First-principles data

| formula | space group | functional | remark | average electron effective mass [m_0] |
|---|---|---|---|---|
| CsCaSbBr6 | P312 | optB88-vdW | - | 1.19 |
| CsNa2H2F | #71 | MS1 | - | 0.56 |
| CsHgBrI2 | #11 | TASK | - | 0.84 |
| Mg2Zn8Se2TeS7 | #6 | PBEsol+D3(BJ) | - | 0.16 |
| Be2Zn2Te3S | #8 | PBEsol | - | 0.36 |
| RaCaScSbO6 | #216 | PBEsol | doubtful | 0.38 |
| TiMnO4 | #13 | PBEsol | not the ground state | 0.89 |
| Al5As3PSb | #8 | r²SCAN | doubtful | 0.33 |